We ran DFT-LDA on Sr₂CaAl₃ in #123 and found that its calculated band gap is 0.00 eV. When Nb₃Mo in #63 is calculated with HSE06 hybrid DFT, the density of states within about 0.2 eV of the Fermi energy is 0.897 states/eV per atom. We ran PET-OMat-S (machine-learned potential) on ordered BaSrTiTe₃.₅Se₀.₅ in #1 and found that its ΔHf is -1.31 eV per atom. When Au₃NbSe₃Te in #160 is calculated with MGGAC (remark: doubtful), the electron effective mass m* is 1.37 m_e. When HfTaPt₄ in #47 is calculated with HSE06 hybrid DFT, the wavenumber of the lowest-lying optical phonon at the Brillouin zone centre (negative if imaginary) is 75.18 cm-1. When Ru₂NiAl₃ in #164 (at 2.5 GPa) is calculated with DFT (PBEsol), the average volume per atom is 12.5 A^3/atom. We ran HSE06 hybrid DFT on SrMgAuGa in #160 (remark: doubtful) and found that its Fermi-surface average of vF is 5.725 10⁵ m/s. We ran r2SCAN meta-GGA on ordered ZrPTe₀.₅Se₀.₅ in #44 and found that its average volume per atom is 20.6 A^3/atom.